Simulation summary

Hf contact to Ge(100) / DFT (r2SCAN) / interface energy: -0.975 J/m²
Ti5Si3 on Cd2SeTe(001) / DFT (r2SCAN) / interface energy: 0.375 J/m²
GdSi contact to SiGe(110) / DFT (r2SCAN) / interface energy: 0.783 J/m²
PtGa2 contact to InGaP2(001) / DFT (r2SCAN) / interface energy: 0.547 J/m²